Simulation summary

Formula; System; Method; Remark; Highest zone-center phonon [cm⁻¹]
chalcopyrite-type zinc tin antimonide; uniaxial [110] strain of -1%; DFT (r2SCAN); without LO-TO splitting; 202